Calculated properties

crystal  system  method  result
gaseous SiH2F2⁺  doublet, cation of: difluorosilane  ωB97X-D3(BJ)  shortest central atom–ligand distance d(Si–H) 1.468 Å; maximum centre-to-ligand Si–H distance 1.923 Å; r(Si-F) (center to ligand) 1.540 Å; F–Si–F angle 117 degrees; smallest fluorine–silicon–hydrogen angle 97 degrees; largest ∠F–Si–H 120 degrees
gaseous SiH3(OEt)  -  PBE0-D3(BJ)  shortest center-to-ligand Si-H distance 1.479 Å; longest center-to-ligand Si-H distance 1.489 Å; r(Si-O) between the central atom and the ligand 1.642 Å; intrinsic atomic orbital charge on the central Si 0.91 e; q(Si) of the central atom from Bader analysis 2.86 e
gaseous SiH2(thf)  thf: tetrahydrofuran  PBE0-D3(BJ)  shortest center-to-ligand Si-H distance 1.525 Å; longest center-to-ligand Si-H distance 1.535 Å; r(Si-O) between the central atom and the ligand 1.956 Å; intrinsic atomic orbital charge on the central Si 0.07 e; q(Si) of the central atom from Bader analysis 1.40 e
gaseous SiH3(hfac)⁺  doublet, in loosely held pieces, cation of: (hexafluoroacetylacetonato)silane  ωB97X-D3(BJ)  shortest Si–H distance 1.463 Å; shortest Si–O distance 1.710 Å
gaseous SiH3(OMe)  -  PBE0-D3(BJ)  shortest center-to-ligand Si-H distance 1.479 Å; longest center-to-ligand Si-H distance 1.489 Å; r(Si-O) between the central atom and the ligand 1.642 Å; intrinsic atomic orbital charge on the central Si 0.91 e; q(Si) of the central atom from Bader analysis 2.86 e
gaseous SiH3(NH2)⁺  doublet, cation of: aminosilane  ωB97X-D3(BJ)  shortest central atom–ligand distance d(Si–H) 1.469 Å; maximum centre-to-ligand Si–H distance 1.482 Å; Si–N interatomic distance 1.845 Å; minimum H-Si-H angle 115 degrees; widest H–Si–H angle 118 degrees; smallest hydrogen–silicon–nitrogen angle 98 degrees
gaseous SiH3(dmp)  name: (3-dimethylaminopropyl)silane  ωB97X-D3(BJ)  shortest central atom–ligand distance d(Si–H) 1.487 Å; maximum centre-to-ligand Si–H distance 1.501 Å; r(Si-C) (center to ligand) 1.888 Å; Si–N interatomic distance 2.752 Å; smallest carbon–silicon–hydrogen angle 104 degrees; largest ∠C–Si–H 115 degrees
gaseous SiH2(SMe2)⁻  doublet, in loosely held pieces, anion of: (dimethyl sulfide)dihydridosilicon  ωB97X-D3(BJ)  shortest Si–H distance 1.547 Å; Si–S interatomic distance 4.760 Å
gaseous SiH3(iPr-amd)  iPr-amd: N,N'-diisopropylacetamidinato  PBE0-D3(BJ)  shortest center-to-ligand Si-H distance 1.481 Å; longest center-to-ligand Si-H distance 1.497 Å; shortest center-to-ligand Si-N distance 1.771 Å; longest center-to-ligand Si-N distance 2.461 Å; intrinsic atomic orbital charge on the central Si 0.76 e; q(Si) of the central atom from Bader analysis 2.82 e
gaseous SiH3(NEtMe)  -  PBE0-D3(BJ)  shortest center-to-ligand Si-H distance 1.486 Å; longest center-to-ligand Si-H distance 1.496 Å; r(Si-N) between the central atom and the ligand 1.716 Å; intrinsic atomic orbital charge on the central Si 0.78 e; q(Si) of the central atom from Bader analysis 2.82 e